Calculated properties

Calculations on a neutral vacant In site in rhombohedral In₃Al₃PAs₅ in R3, #146 (24-atom supercell) with r²SCAN (remark: doubtful) yield a net spin moment of the cell of 1.002 μB.